magnesium silver telluride MgAg2Te2 (space group P-3m1, No. 164) / PBEsol / second-order elastic constant C13 38.85 GPa / second-order elastic constant C33 97.61 GPa / second-order elastic constant C44 28.40 GPa / Voigt-Reuss-Hill Poisson ratio ν_VRH 0.332 / longitudinal acoustic velocity (polycrystalline average) 3.548 km s⁻¹ / v_t (polycrystal) 1.781 km s⁻¹